First-principles data

At the r2SCAN level, an extra Rh atom in amorphous ZrSiO4 (charge 0, mean over cells' lowest sites) (remark: this method missed its lab check; a learned potential made the glass) shows a nearest-neighbour distance from Rh of 2.07 Å.
At the PBEsol level, substitutional Rh on the W site at the 1/2⟨111⟩ 71° mixed dislocation in W in Im-3m (Burgers vector 1/2⟨111⟩, line along ⟨111⟩, glide plane (110), one defect per 8.2 Å of line) shows a distance between Rh and its closest neighboring atom in the bulk of 2.75 Å and a Löwdin charge of Rh in the bulk of 0.24 e.
At the r2SCAN level, interstitial Rh in amorphous Sc$_2$O$_3$ (charge +3, mean over cells' lowest sites) (remark: this method missed its lab check; a learned potential made the glass) shows a nearest-neighbour distance from Rh of 2.00 Å.
According to r2SCAN, rhodium on the silicon site at the undissociated 60° dislocation in Si in Fd-3m (Burgers vector 1/2⟨110⟩, line along ⟨110⟩, glide plane (111), core structure: glide set, with a 5/7 ring and its core atoms paired along the line, one defect per 15.4 Å of line) has a shortest interatomic distance to Rh at the core in charge state -1 of 2.27 Å, a Löwdin atomic charge of Rh at the dislocation core (defect charge state -1) of 0.13 e, a separation between the most favourable binding site and the centre of the dislocation core in charge state -1 of 2.5 Å and a ΔV/V (Voronoi) of its most favorable site in the clean core (q = -1) of -0.3 %.